First-principles data

compound & symmetry & case & method & remark & defect formation enthalpy ΔH$_{f}$ [eV] \\
\hline
ScPdZn$_{4}$ intermetallic & F$\bar{4}$3m & neutral Va$_{Pd}$ center, pure-element reservoirs, 24-atom supercell & SG4 & doubtful: it includes the strain energy of another functional's geometry & 2.31 \\
Sc$_{3}$Pt$_{2}$Zn$_{9}$ intermetallic & C2/m & neutral Va$_{Zn}$ center (8-fold site), pure-element reservoirs, 28-atom supercell & HSE06 & doubtful: it includes the strain energy of another functional's geometry & 0.66 \\
Ta2RhC & R-3m & neutral Rh vacancy, 28-atom cell, from the pure elements & r2SCAN+SOC & doubtful: it includes the strain energy of another functional's geometry & 2.97 \\
ordered AlP$_{0.75}$As$_{0.25}$ & Amm2 & neutral Va$_{As}$ center, pure-element reservoirs, 32-atom supercell & PBEsol & - & 3.83 \\
Zr5Ag & P4/mmm & neutral Zr vacancy (site 1 of 3), 24-atom cell, Ag-rich & mBEEF & doubtful: it includes the strain energy of another functional's geometry & 2.18 \\
TiNi$_{2}$Si$_{2}$ (titanium nickel silicide) & I4/mmm & neutral Va$_{Ni}$ center, pure-element reservoirs, 25-atom supercell & PBEsol & - & 1.24 \\
Ni$_{3}$InSnS$_{2}$ (nickel indium tin sulfide) & R$\bar{3}$m & neutral Va$_{In}$ center, pure-element reservoirs, 28-atom supercell & PBEsol & doubtful & 1.55 \\
Al$_{7}$As$_{2}$P$_{5}$ & R3m & neutral Va$_{Al}$ center (site 5 of 7), pure-element reservoirs, 56-atom supercell & r2SCAN & - & 5.30 \\
ZrWGe (zirconium tungsten germanide) & Pnma & neutral He$_{i}$ center, pure-element reservoirs, 24-atom supercell & LDA & doubtful: it includes the strain energy of another functional's geometry & 3.50 \\
MgLa$_{2}$Rh$_{4}$Si$_{3}$ (magnesium lanthanum rhodium silicide) & P$\bar{4}$m2 & neutral Va$_{Si}$ center (5-fold site), pure-element reservoirs, 30-atom supercell & HSE06 & doubtful: it includes the strain energy of another functional's geometry & 3.24 \\
AsGa$_{7}$P$_{2}$Sb$_{4}$ & R3m & neutral Va$_{P}$ center (site 2 of 2), pure-element reservoirs, 42-atom supercell & LDA & doubtful: it includes the strain energy of another functional's geometry & 2.37 \\
Mg$_{3}$La$_{3}$Ir$_{2}$Au intermetallic & P31m & neutral Va$_{La}$ center, pure-element reservoirs, 27-atom supercell & PBEsol & - & 3.07 \\
Ti$_{2}$Se$_{3}$ (titanium selenide) & P2$_{1}$/m & neutral Ti$_{i}$ center, 30-atom cell, Se-rich growth conditions & r2SCAN+rVV10 & doubtful: it includes the strain energy of another functional's geometry & 2.54 \\
ordered Ge$_{1.5}$Si$_{3.5}$C & Cm & neutral Va$_{Ge}$ center (next to 4 Si), pure-element reservoirs, 36-atom supercell & MS0 & doubtful: it includes the strain energy of another functional's geometry & 2.70 \\
C$_{3}$NbSiW & P3m1 & neutral Va$_{W}$ center, pure-element reservoirs, 24-atom supercell & MACE-MPA-0 (machine-learned potential) & - & 3.96 \\
Ti$_{3}$VTe$_{8}$ (titanium vanadium telluride) & R$\bar{3}$m & neutral Va$_{Ti}$ center, pure-element reservoirs, 24-atom supercell & r2SCAN+D3(BJ) & - & 3.77 \\
SrMgAgAl2 & Imm2 & neutral Mg-on-Sr antisite, 25-atom cell, from the pure elements & mBEEF & doubtful: it includes the strain energy of another functional's geometry & 1.76 \\
BaH$_{4}$O$_{4}$P$_{2}$ & Ccce & neutral Va$_{H}$ center, pure-element reservoirs, 44-atom supercell & MACE-MPA-0+D3(BJ) (machine-learned potential) & - & 1.26 \\
Y$_{3}$Rh$_{4}$In$_{7}$ intermetallic & P$\bar{1}$ & neutral Y$_{Rh}$ center (9-fold site), pure-element reservoirs, 28-atom supercell & HSE06 & doubtful: it includes the strain energy of another functional's geometry & 2.17 \\
VAl$_{4}$O$_{7}$ (vanadium aluminum oxide) & Cmcm & neutral O$_{i}$ center, pure-element reservoirs, 24-atom supercell & r2SCAN+D3(BJ)-ATM & doubtful: it includes the strain energy of another functional's geometry & -2.56 \\
In3Al3PAs5 & P1 & neutral Al interstitial, 36-atom cell, from the pure elements & r2SCAN & doubtful & 3.50 \\
LaRhPd$_{2}$Al$_{4}$ intermetallic & R$\bar{3}$m & neutral Va$_{La}$ center, pure-element reservoirs, 32-atom supercell & PET-OMat-S (machine-learned potential) & - & 3.33 \\
Sn3GeO8 & Pmmm & neutral O vacancy (site 1 of 4), 24-atom cell, from the pure elements & LDA & doubtful: it includes the strain energy of another functional's geometry & 4.38 \\
TiCrN (titanium chromium nitride) & P4/nmm & neutral Va$_{N}$ center, pure-element reservoirs, 24-atom supercell & r2SCAN & - & 3.36 \\
PbCdSn$_{2}$Te$_{4}$ (lead cadmium tin telluride) & P2/m & neutral Va$_{Te}$ center (next to 1 Cd, 2 Pb and 3 Sn), pure-element reservoirs, 32-atom supercell & r2SCAN & - & 2.10 \\
Ba$_{2}$Cu$_{4}$GeSb$_{3}$ & P$\bar{4}$m2 & neutral Sb$_{Cu}$ center (site 1 of 3), pure-element reservoirs, 30-atom supercell & PBEsol & - & 1.38 \\
Fe$_{3}$Co$_{5}$ intermetallic & R$\bar{3}$m & neutral Va$_{Co}$ center (next to 8 Co), 32-atom cell, Fe-rich growth conditions & PBEsol & - & 1.49 \\
Ca$_{2}$PtPd$_{3}$Ga$_{4}$ intermetallic & P$\bar{4}$m2 & neutral Ca$_{Pd}$ center (5-fold site), pure-element reservoirs, 30-atom supercell & PBEsol & - & 2.34 \\
Zr$_{3}$CoSi$_{3}$ (zirconium cobalt silicide) & C2/m & neutral Va$_{Zr}$ center (8-fold site), pure-element reservoirs, 42-atom supercell & r2SCAN & - & 3.99 \\
Mo3VS6Se2 & Cm & neutral V interstitial, 24-atom cell, from the pure elements & MACE-MPA-0 (machine-learned potential) & doubtful: it includes the strain energy of another functional's geometry & -0.31 \\
Pb$_{3}$SnS$_{4}$ (lead tin sulfide) & P2$_{1}$/m & neutral Va$_{Sn}$ center, pure-element reservoirs, 32-atom supercell & PET-OMat-S (machine-learned potential) & - & 1.42 \\
C$_{4}$Hf$_{8}$N$_{3}$ & C2/m & neutral N$_{C}$ center (site 2 of 3), pure-element reservoirs, 30-atom supercell & r2SCAN+D3(BJ) & - & -1.70 \\